Formula	Case	Functional	Remark	Transition level above valence band of Ge (+1/0) [eV]	Transition level above valence band of Ge (0/-1) [eV]
V_O near the GeO₂/Ge(001) interface	4.8 Å from interface 1 in a-GeO₂, coordinated by 2 Ge	HISS	one site in one model; one charge is only metastable; the same calculation in HSE06 missed its lab check	-0.24	1.60